r2SCAN gives a (10-11) slab of NaIn2 (No. 191) (8.3 Å thick) a density of states within about 0.2 eV of the Fermi energy of 0.492 states/eV per atom.
vdW-DF-C09 predicts that Ag2NiSn (No. 31) has a density of states within about 0.2 eV of the Fermi energy of 0.454 states/eV per atom.